## Ba2SnTiO6 (Amm2, #38)
PBEsol0 results
calculated direct gap E_g,dir: 4.456 eV

## TaNbO5 (P2_1/m, #11)
PBE0@PBE results
calculated direct gap E_g,dir: 4.660 eV

## cubic strontium zirconate (Pm-3m, #221)
HSE results
calculated direct gap E_g,dir: 5.192 eV

## BaLa2TiO6 (R32, #155), at 4 GPa
r2SCAN0 results
calculated direct gap E_g,dir: 4.539 eV

## α-beryllium oxide, uniaxial strain ∥ [11-20]: +1%
GW (G₀W₀@PBE) results
calculated direct gap E_g,dir: 10.29 eV
observed: unstrained BeO (P63mc): band gap 10.5 eV (300 K, average over anisotropy)

## InScAl2N4 (Pm, #6), at the lattice parameters of InGaAl2N4
GGA-PBEsol results
calculated direct gap E_g,dir: 2.218 eV

## Sn4GeSiO8 (P3m1, #156)
HSE06@PBE results
calculated direct gap E_g,dir: 2.209 eV

## zinc selenide (ZnSe) (P6_3mc, #186), at the lattice parameters of ZnS
GGA-PBE results
calculated direct gap E_g,dir: 1.859 eV
observed: unstrained ZnSe (wurtzite, P63mc): band gap 2.8 eV (0 K, direct)